{"compound": "RuAgO4", "space_group": "#15", "system": "point defect He_i^{0}, cell size N_atoms = 24", "method": "PBEsol", "max. displacement of host atoms [Å]": 0.236}
{"compound": "BaPd2InGe", "space_group": "P4/nmm", "method": "PET-OMAD-S (machine-learned potential)", "volume [Å³ per atom]": 22}
{"compound": "(010) Zr2Ta2MoC5 surface", "space_group": "#44", "system": "6.8 Å slab", "method": "HSE06", "work function [eV]": 3.4}
{"compound": "(100) SrMg2Zn2 surface", "space_group": "#139", "system": "13.3 Å slab", "method": "r²SCAN+rVV10", "work function [eV]": 3.4}
{"compound": "Sr4TiCoO8", "space_group": "#65", "system": "point defect O_i^{0}, cell size N_atoms = 28", "method": "ωB97X", "calculated width of the largest electronic gap close to EF [eV]": 6.830, "calculated ε(lowest unoccupied) − ε(highest occupied) [eV]": 6.830, "largest on-site spin moment [Bohr magnetons]": 0.979}
{"compound": "FePt (iron platinum)", "space_group": "#12", "system": "(100) surface plane, 17.3 Å slab", "method": "r2SCAN", "surface formation energy [J/m2]": 1.8}
{"compound": "LaIrRhAs2", "space_group": "#129", "method": "HISS", "DOS near EF (about ±0.2 eV) [states/eV per atom]": 0.401}
{"compound": "PdZn7", "space_group": "Fm-3m", "system": "In substituting for Zn (next to 12 Zn), 1 in 28", "method": "PBEsol", "DOS near EF (about ±0.4 eV) [states/eV per atom]": 0.287}
{"compound": "TiHfS4", "space_group": "#12", "method": "HSE06+D3(BJ)", "calculated band gap [eV]": 1.1}
{"compound": "CrP (chromium phosphide)", "space_group": "#109", "system": "(100) surface plane, 7.5 Å slab", "method": "PBEsol", "remark": "doubtful", "⟨dNN⟩ [Å]": 2.285, "separation of the film's two opposite outermost atomic planes [Å]": 6.342, "minimum distance between any two atoms [Å]": 2.250}
{"compound": "(001) V2W5 surface", "space_group": "#12", "system": "20.6 Å slab", "method": "r2SCAN", "calculated band gap [eV]": 0.0}
{"compound": "Mg2SnSiN4", "space_group": "P21", "system": "neutral N vacancy (site 1 of 4), 32-atom cell, from the pure elements", "method": "HSE06", "formation energy [eV]": 2.3}